At the r²SCAN level, a Zn atom (with a share of the trapped electrons; neighbours O at 1.98, 2.20 and 2.23 Å; nearest metal Ga at 2.42 Å; 1.77 Å from the defect) at an O vacancy (charge 0; the missing O was bonded to 1 Ga and 2 Zn; nearest metals Ga at 1.4 Å, Zn at 1.8 Å, Ga at 2.9 Å, Zn at 3.1 Å and Ga at 3.8 Å) in low-density a-InGaZnO$_{4}$ (ρ = 5.53 g/cm³) (remark: not checked against measurements; a learned potential made the glass; with the core hole its sign may differ) shows an initial-state Zn 1s core-level binding energy shift relative to the Zn average in the defect-free film of 0.74 eV and a Zn 1s binding energy shift without final-state effects, relative to the same atom in the absence of the defect of 0.47 eV.